Tl$_2$AgCuF$_8$ in P-1 by r2SCAN+U => resistivity times mean free path along worst axis 255 ×10⁻¹⁶ Ω m²
alpha-Ta$_2$C in P-3m1 by r2SCAN => resistivity times mean free path along worst axis 24.1 ×10⁻¹⁶ Ω m²
Ta$_3$V$_3$Rh$_2$ in Pmm2 by r2SCAN => resistivity times mean free path along worst axis 17.0 ×10⁻¹⁶ Ω m²
CaNi$_2$Si in R-3m by r2SCAN => resistivity times mean free path along worst axis 51.8 ×10⁻¹⁶ Ω m²
Nb$_3$Ga$_2$ in P4/mbm by r2SCAN => resistivity times mean free path along worst axis 25.4 ×10⁻¹⁶ Ω m²
Pd$_3$Zn$_2$Al in Cmmm by r2SCAN => resistivity times mean free path along worst axis 9.96 ×10⁻¹⁶ Ω m²
BaPt2Sn2 in P21/m by r2SCAN => resistivity times mean free path along worst axis 41.5 ×10⁻¹⁶ Ω m²
SrPt3Ge2 in P63/mmc by r2SCAN => resistivity times mean free path along worst axis 106 ×10⁻¹⁶ Ω m²
Cu$_2$Zn$_8$Al in C2/m by r2SCAN => resistivity times mean free path along worst axis 13.8 ×10⁻¹⁶ Ω m²
Ca$_3$Cu$_6$As$_5$ in Pmmn by r2SCAN => resistivity times mean free path along worst axis 56.8 ×10⁻¹⁶ Ω m²
SrCuSi$_2$ in Pnma by r2SCAN => resistivity times mean free path along worst axis 50.9 ×10⁻¹⁶ Ω m²
Y8P3NSe4 in R-3m by r2SCAN => resistivity times mean free path along worst axis 41.6 ×10⁻¹⁶ Ω m²
CaAu2 in Imma by r2SCAN => resistivity times mean free path along worst axis 22.8 ×10⁻¹⁶ Ω m²
Yb$_3$CoSn$_6$ in Cmcm by r2SCAN => resistivity times mean free path along worst axis 37.5 ×10⁻¹⁶ Ω m²
LaIrSi in P2$_1$/c by r2SCAN => resistivity times mean free path along worst axis 42.1 ×10⁻¹⁶ Ω m²
MnFe2 in I41/amd by r2SCAN => resistivity times mean free path along worst axis 80.7 ×10⁻¹⁶ Ω m²
CrRuRh2 in I4/mmm by r2SCAN => resistivity times mean free path along worst axis 16.0 ×10⁻¹⁶ Ω m²
Pd$_{12}$CuAu$_3$ in P4/mmm by r2SCAN => resistivity times mean free path along worst axis 9.79 ×10⁻¹⁶ Ω m², spin polarisation of current 10 %
HfCuAs$_2$ in P4/nmm by r2SCAN => resistivity times mean free path along worst axis 44.1 ×10⁻¹⁶ Ω m²
MgZr$_2$In$_2$ in P4/mbm by r2SCAN => resistivity times mean free path along worst axis 38.6 ×10⁻¹⁶ Ω m²
TaCoP in P2$_1$/m by r2SCAN => resistivity times mean free path along worst axis 27.8 ×10⁻¹⁶ Ω m², spin polarisation of current 23 %
Y$_2$InGa in P4/mmm by r2SCAN => resistivity times mean free path along worst axis 31.3 ×10⁻¹⁶ Ω m²
LaCrGe3 in P63/mmc by r2SCAN => resistivity times mean free path along worst axis 91.0 ×10⁻¹⁶ Ω m²
Li$_4$Ba$_3$Sn$_8$ in C2/m by r2SCAN => resistivity times mean free path along worst axis 170 ×10⁻¹⁶ Ω m²
Sc$_6$OsTe$_2$ in P-62m by r2SCAN => resistivity times mean free path along worst axis 39.2 ×10⁻¹⁶ Ω m²
MnPd9Al2 in P4/mmm by r2SCAN => resistivity times mean free path along worst axis 13.1 ×10⁻¹⁶ Ω m², spin polarisation of current -3 %
Nb$_2$CrSi$_2$ in P4/mbm by r2SCAN => resistivity times mean free path along worst axis 29.0 ×10⁻¹⁶ Ω m², spin polarisation of current -6 %
Mg$_2$Pd$_3$Ag in Cmmm by r2SCAN => resistivity times mean free path along worst axis 15.5 ×10⁻¹⁶ Ω m²
Au$_5$SnGe in P4/mmm by r2SCAN => resistivity times mean free path along worst axis 16.7 ×10⁻¹⁶ Ω m²
Ca$_3$PdSn$_3$Ge$_2$ in P-62m by r2SCAN => resistivity times mean free path along worst axis 26.4 ×10⁻¹⁶ Ω m²
ZrNb$_6$Sn$_6$ in P6/mmm by r2SCAN => resistivity times mean free path along worst axis 32.1 ×10⁻¹⁶ Ω m²
Fe₃ZnB₂ in C2/m by r2SCAN => resistivity times mean free path along worst axis 31.3 ×10⁻¹⁶ Ω m²